MgHg4SeTe4 (Imm2, #44), neutral tellurium vacancy (V_Te) (site 3 of 4), 30-atom cell, from the pure elements by PET-OMAD-S (machine-learned potential) => formation energy E_f 1.7 eV
ZrTiAs2Te2 (Imm2, #44), neutral antisite zirconium on the titanium sublattice (Zr_Ti), 30-atom cell, from the pure elements by PBEsol => formation energy E_f -0.5 eV
Hf2NbS3Te3 (P3m1, #156), neutral tellurium vacancy (V_Te) (site 3 of 3), 36-atom cell, from the pure elements by HSE06+D3(BJ) (remark: doubtful: it includes the strain energy of another functional's geometry) => formation energy E_f 3.4 eV
MoTlOI4 (P1, #1), neutral antisite iodine on the thallium sublattice (I_Tl), 28-atom cell, from the pure elements by rVV10 (remark: not the ground state) => formation energy E_f 1.4 eV
MgZn3Sn2O8 (C2/m, #12), neutral zinc vacancy (V_Zn) (6-fold site), 28-atom cell, from the pure elements by r2SCAN => formation energy E_f 6.2 eV
SnGeSi4N8 (Pm, #6), neutral antisite germanium on the silicon sublattice (Ge_Si) (site 1 of 4), 28-atom cell, from the pure elements by MACE-MPA-0 (machine-learned potential) => formation energy E_f 2.2 eV
HfPt2NiSi4 (Pm, #6), neutral platinum vacancy (V_Pt) (10-fold site), 32-atom cell, from the pure elements by r2SCAN (remark: doubtful: the cell isn't fully relaxed) => formation energy E_f 1.0 eV
W5Mo7 (P2/m, #10), neutral molybdenum vacancy (V_Mo) (site 2 of 4), 24-atom cell, W-rich by r²SCAN+D3(BJ)-ATM => formation energy E_f 3.5 eV